At the RPBE//rev-vdW-DF2 level, the reaction SiF* → F* + Si* on Si-terminated tetragonal WSi2(112) precovered with 16.9 Si per nm² (A = 1.24 nm²) (remark: the surface itself rearranges; the layer rearranges into a lower form than its reference; the layer has a lower arrangement that the search missed; counts from the reactant's rearranged layer) shows an activation barrier from the adsorbed reactant of 1.52 eV.

According to optB88-vdW//rev-vdW-DF2, the reaction AlH2(N(CH3)2)* → AlH2* + N(CH3)2* on Al-terminated D023-ZrAl3(110) (remark: the same calculation in rev-vdW-DF2 missed its lab check) has an activation barrier from the adsorbed reactant of 0.80 eV and an energy of the transition state relative to the gas-phase reactant of -1.67 eV.

According to r²SCAN+rVV10//rev-vdW-DF2, the reaction AlH2F* → AlHF* + H* on Al/Ru-terminated RuAl(110) (remark: the same calculation in rev-vdW-DF2 missed its lab check; the slab's lower magnetic state isn't used) has an activation barrier from the adsorbed reactant of 0.04 eV and an energy of the transition state relative to the gas-phase reactant of -4.27 eV.

According to RPBE//rev-vdW-DF2, the reaction CH3NC* → CH2NC* + H* on Si/Ti-terminated C54-TiSi2(131) (axes a < b < c) has an activation barrier from the adsorbed reactant of 1.02 eV.

According to RPBE//rev-vdW-DF2, the decomposition of AlI3* to AlI2* + I* on the Al/Sc termination of Al3Sc(111) in the presence of preadsorbed aluminum (16.4 atoms/nm²) (A = 1.16 nm²) (remark: the surface itself rearranges; the layer rearranges into a lower form than its reference; an adsorbed state may be short-lived; counts from the reactant's rearranged layer) has an activation barrier from the adsorbed reactant of 0.07 eV.

At the RPBE//rev-vdW-DF2 level, the reaction IrO(chd)* → Ir(chd)* + O* on Ir(100) (chd: 1,3-cyclohexadiene) shows an activation barrier from the adsorbed reactant of 0.62 eV.

At the r²SCAN+rVV10//rev-vdW-DF2 level, the dissociation of adsorbed PH into adsorbed H and P on Al-terminated Ni2Al3(10-11) (remark: the same calculation in rev-vdW-DF2 missed its lab check) shows an activation barrier from the adsorbed reactant of 0.30 eV.

At the r²SCAN+rVV10//rev-vdW-DF2 level, the elementary step N2O* → NO* + N* on the Ru(0001) surface precovered by 1.9 chd nm⁻² (1.59 nm² cell, chd: 1,3-cyclohexadiene) (remark: the same calculation in rev-vdW-DF2 missed its lab check on clean surfaces' barriers) shows an activation barrier from the adsorbed reactant of 0.30 eV, a reverse activation barrier from the separately adsorbed products of 2.18 eV and an energy of the transition state relative to the gas-phase reactant of -1.53 eV.

At the optB88-vdW//rev-vdW-DF2 level, the reaction CO2* → CO* + O* on Rh(211) precovered with 9.4 CO per nm² (1.07 nm² cell) (remark: the same calculation in rev-vdW-DF2 missed its lab check on clean surfaces' barriers) shows an activation barrier from the adsorbed reactant of 1.40 eV, a reverse activation barrier from the separately adsorbed products of 0.90 eV and an energy of the transition state relative to the gas-phase reactant of 1.17 eV.

According to r²SCAN+rVV10//rev-vdW-DF2, the surface reaction Cu(P(CH3)3)(ad) → Cu(ad) + P(CH3)3(ad) on Al/Cu-terminated η2-CuAl (001) in the b < c < a axis convention (remark: the same calculation in rev-vdW-DF2 missed its lab check) has an activation barrier from the adsorbed reactant of 0.99 eV.

According to RPBE//rev-vdW-DF2, the reaction SiCl2OC(CH3)(CHC(CH3)(O))* → SiClOC(CH3)(CHC(CH3)(O))* + Cl* on Sc/Si-terminated ScSi(010) (axes c < a < b) has an activation barrier from the adsorbed reactant of 0.07 eV.

According to RPBE//rev-vdW-DF2, the HfSi(210) surface reaction C2H5* → CH3CH* + H* (Si-terminated slab, cell edges b < c < a) has an activation barrier from the adsorbed reactant of 0.97 eV.

At the rev-vdW-DF2 level, MoO2Br2* dissociation into MoOBr2* and O* on the Si-terminated (112) surface of tetragonal MoSi2 with 7.3 preadsorbed H atoms per nm² (A = 1.24 nm²) (remark: this method missed its lab check on clean surfaces' barriers; the surface itself rearranges; the layer rearranges into a higher form than its reference, and a lower one may exist) shows an activation barrier from the adsorbed reactant of 0.68 eV, an energy of the transition state relative to the gas-phase reactant of -2.23 eV and an energy of the transition state less that on the clean surface, both relative to the gas of 0.53 eV.

At the rev-vdW-DF2 level, the reaction SiHCl3* → SiCl3* + H* on Ru/Si-terminated CsCl-type RuSi(110) with 2.1 trimethylenemethane (tmm) per nm² preadsorbed (0.97 nm² cell, tmm: trimethylenemethane) (remark: this method missed its lab check on clean surfaces' barriers; it may split as it lands; a lower path may have been missed) shows an activation barrier from the adsorbed reactant of 0.10 eV.

According to rev-vdW-DF2, the reaction Ta((CH3)3CN)(HN(CH3)2)N* → Ta((CH3)3CN)N* + HN(CH3)2* on N-terminated ε-TaN(10-11) (remark: this method missed its lab check; the barrier may be far too high, as the path may not begin at the reactant's lowest pose; the saddle is mainly another motion than the bond's breaking) has an activation barrier from the adsorbed reactant of 1.22 eV.

At the optB88-vdW//rev-vdW-DF2 level, the reaction PtO(Cp)* → Pt(Cp)* + O* on Pt(111) (remark: the same calculation in rev-vdW-DF2 missed its lab check; an adsorbate's ring lies on the surface, and has nearly left its metal) shows an activation barrier from the adsorbed reactant of 0.30 eV.

According to optB88-vdW//rev-vdW-DF2, SiH2CH2CHCH2* → CH2CHCH2* + SiH2* on the Ni/Si-terminated NiSi(010) surface (b < a < c) (remark: the same calculation in rev-vdW-DF2 missed its lab check) has an activation barrier from the adsorbed reactant of 0.99 eV.

At the optB88-vdW//rev-vdW-DF2 level, NiCl2* → NiCl* + Cl* over Ni-terminated δ-Ni2Si(100) (axes b < a < c) in the presence of 5.7 I per nm² (A = 1.05 nm²) (remark: the same calculation in rev-vdW-DF2 missed its lab check on clean surfaces' barriers; it may split as it lands; the barrier may be too low, as DFT didn't follow the whole path) shows an activation barrier from the adsorbed reactant of 0.84 eV.

According to RPBE//rev-vdW-DF2, the reaction Si2Cl6* → SiCl2SiCl3* + Cl* on Si-terminated TaSi2(10-12) precovered with 11.8 Si per nm² (1.53 nm² cell) (remark: the reactant is unbound in this method, so this means little) has an activation barrier from the adsorbed reactant of 1.06 eV.

According to rev-vdW-DF2, the reaction SiFCH3* → CH3* + SiF* on Si-terminated ZrSi2(021) (axes c < a < b) (remark: this method missed its lab check) has an activation barrier from the adsorbed reactant of 1.32 eV.

According to rev-vdW-DF2, the bond-breaking step CH3CH2OH* → CH3CHOH* + hydrogen adatom on molybdenum (110) with a preadsorbed CH2CHCH2 density of 2.7 nm⁻² (A = 1.12 nm²) (remark: this method missed its lab check on clean surfaces' barriers) has an activation barrier from the adsorbed reactant of 0.67 eV, a reverse activation barrier from the separately adsorbed products of 0.98 eV and an energy of the transition state less that on the clean surface, both relative to the gas of 0.27 eV.

According to optB88-vdW//rev-vdW-DF2, CoH(PF3)4(ads) → CoH(PF3)3(ads) + PF3(ads) on Co(0001) (remark: the same calculation in rev-vdW-DF2 missed its lab check; it probably has a faster way to split; the saddle is mainly another motion than the bond's breaking) has an activation barrier from the adsorbed reactant of 0.56 eV and an energy of the transition state relative to the gas-phase reactant of -0.22 eV.

At the optB88-vdW//rev-vdW-DF2 level, the reaction SiH3CH3* → SiH2CH3* + H* on Si-terminated NbSi2(10-12) precovered with 3.9 N(CH3)2 per nm² (1.53 nm² cell) (remark: the same calculation in rev-vdW-DF2 missed its lab check on clean surfaces' barriers; an adsorbed state may be short-lived; the layer rearranges into a higher form than its reference, and a lower one may exist) shows an activation barrier from the adsorbed reactant of 0.47 eV.

At the optB88-vdW//rev-vdW-DF2 level, the reaction Ti(cyclo[CCHCHCHCH])(Cp)* → Ti(Cp)* + cyclo[CCHCHCHCH]* on Si/Ti-terminated Ti5Si3(0001) (remark: the same calculation in rev-vdW-DF2 missed its lab check; the program warned about an electronic state; an adsorbate's ring lies on the surface, and has nearly left its metal; the path may rise further; only an estimate, as no saddle converged) shows an activation barrier from the adsorbed reactant of 0.69 eV.

At the rev-vdW-DF2 level, the surface step AlH(CH3)* → AlH* + CH3* on aluminum/copper-terminated θ-CuAl2(101) (remark: this method missed its lab check) shows an activation barrier from the adsorbed reactant of 0.77 eV.

According to r²SCAN+rVV10//rev-vdW-DF2, the reaction Rh(CH2CHCH2)(CO)2* → Rh(CH2CHCH2)(CO)* + CO* on Si-terminated MnP-type RhSi(011) (axes b < a < c) precovered with 7.6 CH3 per nm² (1.58 nm² cell) (remark: the same calculation in rev-vdW-DF2 missed its lab check on clean surfaces' barriers; the layer rearranges into a higher form than its reference, and a lower one may exist; the barrier may be far too high, as the path may not begin at the reactant's lowest pose; the search may have missed a lower arrangement of the layer) has an activation barrier from the adsorbed reactant of 0.89 eV.

According to r²SCAN+rVV10//rev-vdW-DF2, the reaction Si3H8* → SiH3SiH2* + SiH3* on Si-terminated IrSi(011) (axes b < a < c) precovered with 5.1 F per nm² (1.57 nm² cell) (remark: the same calculation in rev-vdW-DF2 missed its lab check on clean surfaces' barriers; an adsorbed state may be short-lived; it may split as it lands; the surface itself rearranges; only an estimate, as no saddle converged; further bonds break past the saddle) has an activation barrier from the adsorbed reactant of 0.11 eV.

According to r²SCAN+rVV10//rev-vdW-DF2, the decomposition of Co(CO)4* to Co(CO)3* + CO* on the (100) face of CoSi terminated by both cobalt and silicon and carrying 20.5 Co adatoms per square nanometer (A = 1.17 nm²) (remark: the same calculation in rev-vdW-DF2 missed its lab check on clean surfaces' barriers; the energy of spin polarization is rev-vdW-DF2's; an adsorbed state may be short-lived; it may split as it lands; the slab's lower magnetic state isn't used; the top lies below the separated reactants or products) has an activation barrier from the adsorbed reactant of -0.02 eV.

According to optB88-vdW//rev-vdW-DF2, the SiH3CH3* → SiH2CH3* + H* step on Si-terminated CoSi2(111) at an acetylacetonate (acac) precoverage of 3.4 nm⁻² (1.49 nm² cell, acac: acetylacetonate) (remark: the same calculation in rev-vdW-DF2 missed its lab check on clean surfaces' barriers; the surface itself rearranges; the layer has a lower arrangement that the search missed; the reactant is unbound in this method, so this means little) has an activation barrier from the adsorbed reactant of 0.71 eV.

According to optB88-vdW//rev-vdW-DF2, Cl loss from adsorbed AlCl3 to give AlCl2* and Cl* on the Al/Rh termination of RhAl(110) after preadsorption of 3.0 CH2CHCH2/nm² (A = 1.01 nm²) (remark: the same calculation in rev-vdW-DF2 missed its lab check on clean surfaces' barriers) has an activation barrier from the adsorbed reactant of 0.74 eV and an energy of the transition state relative to the gas-phase reactant of -1.61 eV.